compound & symmetry & theory & result \\
\hline
InGaS3 & P1 & r2SCAN+rVV10 shifted to the HSE06 gap & refractive index in the long-wavelength limit 2.48; electronic part of the relative permittivity (ε_el) 6.17; refractive index at 589 nm 2.67; long-wavelength Δn 0.070; birefringence at 589 nm 0.129; photon energy hν at the 1 per micron onset of direct absorption 1.86 eV \\
BSe & #166 & r2SCAN+rVV10 shifted to the HSE06 gap & refractive index in the long-wavelength limit 2.59; electronic part of the relative permittivity (ε_el) 6.72; refractive index at 589 nm 2.71; long-wavelength Δn 0.454; birefringence at 589 nm 0.511; Abbe number V_d 19 \\
C9H18O5 & #4 & r2SCAN+rVV10 shifted to the HSE06 gap & refractive index in the long-wavelength limit 1.61; electronic part of the relative permittivity (ε_el) 2.58; refractive index at 589 nm 1.62; long-wavelength Δn 0.020; birefringence at 589 nm 0.021; Abbe number V_d 75 \\
Cs3NaAg2H6 & P-3m1 & r2SCAN shifted to the HSE06 gap & refractive index in the long-wavelength limit 1.80; electronic part of the relative permittivity (ε_el) 3.26; refractive index at 589 nm 1.88; long-wavelength Δn 0.029; birefringence at 589 nm 0.039; Abbe number V_d 13 \\